DFT results

Within DFT (r2SCAN), Y2BiIrO8 in Cmmm is found to have a C44 of 43.7 GPa, a C55 of 102 GPa and a C66 of 22.0 GPa.
Within DFT (r2SCAN), Ca1 O7 Ti3 in Pnma is found to have a C44 of 46.7 GPa, a C55 of 28.0 GPa and a C66 of 34.9 GPa.
In1 Ni1 O3 in R3c was studied in r²SCAN+U, where its C11 equals 294 GPa, its C12 equals 158 GPa, its C13 equals 106 GPa, its C33 equals 197 GPa, its C44 equals 68.4 GPa and its C14 equals -3.4 GPa.
Within DFT (r2SCAN), Cr1 Ni3 Pt4 in I4/mmm is found to have a C11 of 325 GPa, a C12 of 171 GPa, a C13 of 167 GPa, a C33 of 276 GPa, a C44 of 126 GPa and a C66 of 126 GPa.
Ga4 Ir1 Pd1 Sc2 in Amm2 was studied in DFT (r2SCAN), where its C44 equals 32.0 GPa, its C55 equals 64.6 GPa and its C66 equals 82.6 GPa.
Cu2 Pt1 Rh1 in C2/m was studied in DFT (r2SCAN), where its C46 equals 11.7 GPa.
Within r²SCAN+rVV10, Ba3 Pt1 Sr1 in C2/m is found to have a C11 of 21.2 GPa, a C12 of 9.3 GPa, a C13 of 4.4 GPa, a C22 of 29.5 GPa, a C23 of 7.5 GPa and a C33 of 23.0 GPa.
Y3CoIn in P-1 was studied in DFT (r2SCAN), where its C11 equals 89.9 GPa, its C12 equals 30.8 GPa, its C13 equals 39.7 GPa, its C22 equals 89.6 GPa, its C23 equals 36.4 GPa and its C33 equals 101 GPa.
Nb8 Ta1 Ti2 in C2/m was studied in DFT (r2SCAN), where its C46 equals -7.6 GPa.
Within DFT (r2SCAN), P1 Ru1 S1 in P2_1/c is found to have a C11 of 373 GPa, a C12 of 78.0 GPa, a C13 of 84.2 GPa, a C22 of 443 GPa, a C23 of 70.9 GPa and a C33 of 385 GPa.
orthorhombic Y2Mo3O12 in Pbcn was studied in DFT (r2SCAN), where its C11 equals 37.8 GPa, its C12 equals 9.9 GPa, its C13 equals 9.3 GPa, its C22 equals 72.5 GPa, its C23 equals 44.2 GPa and its C33 equals 72.9 GPa.
Within DFT (r2SCAN), Ir1 Pt1 Si2 in Pmc2_1 is found to have a C44 of 111 GPa, a C55 of 80.9 GPa and a C66 of 120 GPa.
Ge2 Ni3 in Cmcm was studied in DFT (r2SCAN), where its C11 equals 175 GPa, its C12 equals 139 GPa, its C13 equals 156 GPa, its C22 equals 229 GPa, its C23 equals 123 GPa and its C33 equals 293 GPa.
Within DFT (r2SCAN), Al3CrS6 in R3 is found to have a C11 of 173 GPa, a C12 of 47.8 GPa, a C13 of 35.0 GPa, a C33 of 138 GPa, a C44 of 40.2 GPa and a C14 of 0.4 GPa.
pyrite-type NiS2 was studied in DFT (r2SCAN), where its C11 equals 189 GPa, its C12 equals 46.0 GPa and its C44 equals 68.9 GPa.
Co1 Cr3 Hf2 in C2/m was studied in DFT (r2SCAN), where its C11 equals 220 GPa, its C12 equals 72.0 GPa, its C13 equals 97.2 GPa, its C22 equals 150 GPa, its C23 equals 57.1 GPa and its C33 equals 279 GPa.
Ca3 Ni4 Sn2 in C2/m was studied in DFT (r2SCAN), where its C46 equals 9.0 GPa.
Within DFT (r2SCAN), Cr5 Se8 Sr1 in Cm is found to have a C44 of 28.5 GPa, a C55 of 31.9 GPa, a C66 of 27.7 GPa, a C15 of 7.9 GPa, a C25 of 8.1 GPa and a C35 of 11.4 GPa.
Cu3 Ga3 Se8 Si1 in P-4 was studied in DFT (r2SCAN), where its C11 equals 84.2 GPa, its C12 equals 39.7 GPa, its C13 equals 47.8 GPa, its C33 equals 83.5 GPa, its C44 equals 43.2 GPa and its C66 equals 37.7 GPa.
F2 O1 Ru1 in P2_1/c was studied in DFT (r2SCAN), where its C46 equals 5.5 GPa.
Li1 Ni1 O2 in C2/m was studied in r²SCAN+U, where its C11 equals 271 GPa, its C12 equals 81.1 GPa, its C13 equals 55.6 GPa, its C22 equals 370 GPa, its C23 equals 64.7 GPa and its C33 equals 219 GPa.
Within r²SCAN+U, O3 Sr1 U1 in Pnma is found to have a C44 of 33.3 GPa, a C55 of 52.9 GPa and a C66 of 51.6 GPa.
Mn3 W1 Zr2 in R-3m was studied in DFT (r2SCAN), where its C11 equals 249 GPa, its C12 equals 72.7 GPa, its C13 equals 87.2 GPa, its C33 equals 289 GPa, its C44 equals 58.4 GPa and its C14 equals 0.2 GPa.
Fe2PtGa in F-43m was studied in DFT (r2SCAN), where its C11 equals 212 GPa, its C12 equals 170 GPa and its C44 equals 111 GPa.